{"compound": "Fe2 V3 W1", "space_group": "P4/mmm, tetragonal", "method": "r²SCAN", "remark": "doubtful", "net spin moment [μB/atom]": 0.25}
{"compound": "C1 Fe2 Ni1 Zn1", "space_group": "P4/mmm, tetragonal", "system": "lattice fixed to that of Fe2NiZnN", "method": "PBEsol+SOC", "net spin moment [μB/atom]": 0.55}
{"compound": "Co1 Pt1 Ti1 Zn1", "space_group": "F-43m, cubic", "method": "GAM", "remark": "not the ground state", "net spin moment [μB/atom]": 0.26}
{"compound": "Ca1 Cr1 Rh2", "space_group": "P4/mmm, tetragonal", "system": "external pressure of 3 GPa", "method": "WC", "net spin moment [μB/atom]": 0.49}
{"compound": "C10H12Cl2CuN4O2", "space_group": "P-1", "method": "HSE06+D3(BJ)", "net spin moment [μB/atom]": 0.03}
{"compound": "Co1 Pt12 Rh3", "space_group": "P4/mmm, tetragonal", "method": "r²SCAN", "net spin moment [μB/atom]": 0.21}
{"compound": "Ag6 Co5 Cu1", "space_group": "Cmmm, orthorhombic", "method": "BLYP", "net spin moment [μB/atom]": 0.71}
{"compound": "Br3 Fe1", "space_group": "R-3, rhombohedral", "method": "mBEEF", "net spin moment [μB/atom]": 0.00}
{"compound": "Fe3 Ni1 S6", "space_group": "R-3, rhombohedral", "method": "r²SCAN", "net spin moment [μB/atom]": 0.42}
{"compound": "Gd3 N1 Sn1", "space_group": "Pm-3m, cubic", "method": "GGA-PBEsol", "net spin moment [μB/atom]": 4.24}
{"compound": "A-Dy2O3", "system": "lattice fixed to that of Pm2O3", "method": "GAM", "remark": "doubtful: the cell isn't fully relaxed", "net spin moment [μB/atom]": 2.00}
{"compound": "Ti5TaCo6", "space_group": "Cmmm", "method": "r²SCAN", "remark": "doubtful: two programs disagree under PBEsol", "net spin moment [μB/atom]": 0.53}